DFT results

| compound | system | functional | remark | result |
|---|---|---|---|---|
| O vacancy with added 2 H near the interface of SiO2 on the polar faces of 4H-SiC (model 3) | in a-SiO$_{2}$ 0.8 Å from interface 1, the Si-face 4H-SiC(0001)/a-SiO$_{2}$ interface | HSE | one site in one model; the carrier is trapped on other atoms nearby; not checked against measurements | energy required to remove 2 H as free atoms, with the charge staying at -1 4.93 eV |
| an O vacancy with added 2 H near the interface of amorphous La2O3 on amorphous SiO2 | 0.5 Å into the amorphous La2O3 from interface 1 | r²SCAN | one site in one model; not checked against measurements | energy required to remove 2 H as free atoms, with the charge staying at +1 5.15 eV |
| an O vacancy with added 2 H near the interface of orthorhombic HfO2(100) on amorphous SiO2 | 0.3 Å into the orthorhombic HfO2 from interface 1 | r²SCAN | one site in one model; includes a wider rearrangement of the stack; the passivant doesn't stay bonded at the defect; its depth differs with its charge; not checked against measurements | binding energy (positive if bound) relative to 2 free H atoms (Fermi level at the VBM of orthorhombic HfO2) 9.34 eV |
| O-vacancy–2H complex near the interface of an orthorhombic Hf$_{0.5}$Zr$_{0.5}$O$_{2}$(100) layer on amorphous SiO$_{2}$ | 0.6 Å deep in a-SiO$_{2}$, measured from interface 1 | r²SCAN | one site in one model; not checked against measurements | energy required to remove 2 H as free atoms, with the charge staying at +1 5.19 eV; energy required to remove 2 H as free atoms, with the charge staying at 0 5.00 eV; binding energy (positive if bound) relative to 2 free H atoms (Fermi level at the CBM of orthorhombic Hf0.5Zr0.5O2) 5.00 eV |